DFT results

Crystal & Space group & System & Method & Remark & Result \\
\hline
Al$_2$Pt & #225 & freestanding 0.49 nm thick membrane with (100) surface orientation, made, thickness 3 atomic layers, two Al-terminated surfaces, T = 300 K, I ∥ [001] & PBEsol + non-self-consistent spin-orbit coupling on rescaled r2SCAN geometries & not checked against measurements & ballistic conductance per width (Fermi level shifted by -0.2 eV) 4.63 G₀/nm; ballistic conductance per width (Fermi level shifted by -0.1 eV) 4.73 G₀/nm; ballistic conductance per width (Fermi level shifted by +0.1 eV) 4.54 G₀/nm; ballistic conductance per width (Fermi level shifted by +0.2 eV) 4.37 G₀/nm \\
CHCHCCHO + O → CHCHCCO + OH reaction with all species adsorbed on Ir(100) & - & - & rev-vdW-DF2 & - & C-H distance in the transition state (breaking bond) 1.37 Å; H-O distance in the transition state (forming bond) 1.17 Å; magnitude of the transition state's imaginary frequency (rigid slab) 1057 cm-1; net Bader charge on the adsorbate in the transition state -0.95 e; zero-point correction to the forward barrier -0.18 eV \\
hydroxylated α-cristobalite SiO$_2$(101) with 4.9 single silanols per nm² & - & reaction O-WCl4* + NH3 → O-WCl3(NH2)* + HCl (co-reactant's ligand exchange; following O-H* + WCl5 → O-WCl4* + HCl; the grafted W is bonded to one O and one OH of the surface), lateral cell area of 1.63 nm² & r2SCAN+rVV10 & - & length of the new W-N bond in the product 1.91 Å \\
the gas-phase insertion Ga(CH3)3 + GeH2 → Ga(GeH2CH3)(CH3)2 & - & - & PBE0-D3(BJ)//ωB97X-D3(BJ) & - & reaction enthalpy at 298 K -199.1 kJ/mol \\
surface-hydroxylated m-HfO$_2$($\bar{1}$11) (2.3 OH_t and 2.3 OH_br per nm²) & - & C atom (bonded to 3 H and C; one of 6 alike) of intact adsorbed W(NtBu)2(NMe2)2, adsorbed at an areal density of 0.57/nm² & r2SCAN ΔSCF on r2SCAN+rVV10 geometries & its lab check passed, but had no case like this; at best metastable, as a reacted form is lower & core-level C 1s binding energy (from the vacuum level of the adsorbate-free surface, calibrated to one measured line) 289.96 eV \\
MgO & #225 & Al$_{\mathrm{Mg}}$–v$_{\mathrm{Mg}}$ complex, charge-state-specific ground-state geometry & HSE06 hybrid DFT & the supercell may bias an open shell's anisotropy; not checked against measurements & change in formation energy at a hydrostatic volume change of -1.5% (charge 0) -45 meV; change in formation energy at a hydrostatic volume change of +1.5% (charge 0) 38 meV; change in formation energy at -2% biaxial strain in the (001) plane in the most favourable orientation (charge 0) -128 meV; change in formation energy at +2% biaxial strain in the (001) plane in the most favourable orientation (charge 0) 26 meV; change in formation energy at -1% strain under uniaxial stress along [110] in the most favourable orientation (charge 0) -32 meV; change in formation energy at +1% strain under uniaxial stress along [110] in the most favourable orientation (charge 0) -3 meV \\
uncovered Pt(111) surface & - & reaction GaMe3 → GaMe2* + Me* (dissociative adsorption), lateral cell area of 1.07 nm² & r2SCAN+rVV10 & this method missed its lab check on barriers; no saddle was found & activation barrier (from the start of the path) 0.00 eV \\
Rh(C$_2$H$_4$)$_2$* fragmentation step giving Rh(C$_2$H$_4$)* + C$_2$H$_4$* on an Rh(100) slab & - & - & r2SCAN+rVV10//rev-vdW-DF2 & the same calculation in rev-vdW-DF2 missed its lab check & activation barrier from the adsorbed reactant 0.28 eV \\